formula; symmetry; functional; lowest Γ-point phonon frequency excluding acoustic modes (imaginary reported as negative) [cm-1]
CoRhPtNi; Pmmm; SevenNet-0 (machine-learned potential); 121.1